α-KHF<sub>2</sub> (100) surface, film thickness 10.9 Å; PET-OMAD-S (machine-learned potential); specific surface energy 0.21 J/m²
rock-salt LaSb (001) surface (Fm-3m, #225), film thickness 16.4 Å; GGA-PBEsol; specific surface energy 0.58 J/m²
orthorhombic TiIrO<sub>4</sub> (010) surface (Cmmm, #65), film thickness 9.8 Å; GGA-PBE; specific surface energy 0.85 J/m²
beta-LiGaO<sub>2</sub> (100) surface, film thickness 8.1 Å; r²SCAN; specific surface energy 1.50 J/m²
FeB-type HfSi (100) surface, film thickness 10.3 Å; GGA-PBE; specific surface energy 2.43 J/m²
orthorhombic PtCo<sub>2</sub>Si<sub>6</sub> (001) surface (Immm, #71), film thickness 11.5 Å; PET-OMat-S (machine-learned potential); specific surface energy 1.63 J/m²
NaYBi (I4/mmm), (100) surface, 6.7 Å film; GGA-PBE; specific surface energy 0.74 J/m²
wurtzite AlP (10-10) surface (P6<sub>3</sub>mc, #186), film thickness 13.5 Å; MS2 (remark: doubtful: it includes the strain energy of another functional's geometry); specific surface energy 0.94 J/m²
orthorhombic TaNbAsP (100) surface (Imm2, #44), film thickness 6.7 Å; LDA; specific surface energy 2.79 J/m²
SnGeO4 (Cmmm), (010) surface, 9.8 Å film; GGA-PBE (remark: doubtful: it includes the strain energy of another functional's geometry); specific surface energy 1.00 J/m²
wurtzite AlN (P63mc), (11-20) surface, 4.7 Å film; MEAM (force field); specific surface energy 1.80 J/m²
B11 TiAg (110) surface (P4/nmm, #129), film thickness 4.1 Å; GGA-PBEsol; specific surface energy 1.73 J/m²
trigonal PdNiGe (11-20) surface (P3m1, #156), film thickness 4.1 Å; PET-OMat-S (machine-learned potential); specific surface energy 1.11 J/m²
rhombohedral Ge<sub>5</sub>Si<sub>3</sub>C<sub>2</sub> (11-20) surface (R3m, #160), film thickness 7.2 Å; MACE-MPA-0 (machine-learned potential); specific surface energy 0.55 J/m²
rhombohedral MgSnCS (11-20) surface (R3m, #160), film thickness 3.8 Å; PBE+D3 (remark: doubtful: it includes the strain energy of another functional's geometry); specific surface energy 0.65 J/m²
rhombohedral TiAlC<sub>2</sub> (10-10) surface (R-3m, #166), film thickness 4.4 Å; LDA (remark: doubtful: it includes the strain energy of another functional's geometry); specific surface energy 2.63 J/m²
monoclinic Al<sub>4</sub>P<sub>3</sub>As (010) surface (Cm, #8), film thickness 9.8 Å; SCAN (remark: doubtful: it includes the strain energy of another functional's geometry); specific surface energy 1.02 J/m²
orthorhombic Zr<sub>2</sub>Ti<sub>2</sub>VN<sub>5</sub> (010) surface (Immm, #71), film thickness 4.4 Å; PET-OMat-S (machine-learned potential) (remark: not the ground state); specific surface energy 1.10 J/m²
Ge2Sb2Te5 (Cm), (010) surface, 6.1 Å film; PET-OMat-S (machine-learned potential); specific surface energy 0.06 J/m²
YAlO3 (R-3c), (11-20) surface, 10.6 Å film; RPBE (remark: doubtful: it includes the strain energy of another functional's geometry); specific surface energy 1.17 J/m²
tetragonal AuO<sub>2</sub> (001) surface (I4<sub>1</sub>/amd, #141), film thickness 7.1 Å; SevenNet-l3i5 (machine-learned potential); specific surface energy 1.16 J/m²
AgAl (P-6m2), (11-20) surface, 8.9 Å film; MACE-MPA-0 (machine-learned potential); specific surface energy 0.82 J/m²
rock-salt InN (110) surface (Fm-3m, #225), film thickness 11.7 Å; PET-OMAD-S (machine-learned potential); specific surface energy 1.67 J/m²
monoclinic Ti<sub>2</sub>CoCu (010) surface (P2<sub>1</sub>/m, #11), film thickness 4.5 Å; GGA-PBEsol (remark: doubtful: it includes the strain energy of another functional's geometry); specific surface energy 2.57 J/m²